Computed values

r2SCAN on r2SCAN+rVV10 geometries gives an O atom (in C6H16O4V; bonded to C and V; accepting an H bond from O; one of 2 alike) of the adsorbed product of the step O-VO(OiPr)2* + H2O → O-V(OH)2(OiPr)2* (earlier: VO(OiPr)3 binds at O-H and loses OiPr as iPrOH) on α-cristobalite SiO2(101) with 4.9 single silanols per nm² (coverage 0.61 per nm²) (remark: the product may have lower forms) a Bader charge of O (ground state) of -1.03 e, a Bader charge of O (with the core hole, counting its charge) of -0.67 e, an adsorbate's gain of Bader electrons with the core hole (which overstates the charge transfer) of 0.19 and a range of the initial-state O 1s shifts over the like atoms (highest less lowest) of 0.11 eV.
DFT-r2SCAN predicts that a complex of a Nb substitutional on Hf and an Y substitutional on Hf in monoclinic HfO₂ (charge 0, atom: O with 1 Nb at 1.89 Å, 1 Hf at 2.17 Å and 1 Y at 2.24 Å, 1.9 Å from the defect) has a Bader charge of O (ground state) of -1.21 e and a change in the Bader charge of O (from the perfect crystal) of 0.08 e.